First-principles data

1. intermetallic Y3AgGa3(20-1) surface in C2/m, #12: r²SCAN surface energy per unit area 0.97 J/m²
2. Ge2Sb2Sc5 in Cmce, #64: r²SCAN density ρ 5.15 g/cc, formation energy with respect to competing phases -18 meV/atom, cohesive energy (E_coh) 4.69 eV/atom, DOS at the Fermi level 0.76 per eV per atom
3. ordered Ta0.5Nb2.5C2(100) surface in C2/m, #12: r2SCAN+rVV10 surface energy per unit area 2.54 J/m²
4. lanthanum molybdenum carbide La2Mo2C3 in C2/m, #12: r²SCAN density ρ 7.26 g/cc, formation energy with respect to competing phases 22 meV/atom, cohesive energy (E_coh) 6.26 eV/atom, DOS at the Fermi level 0.32 per eV per atom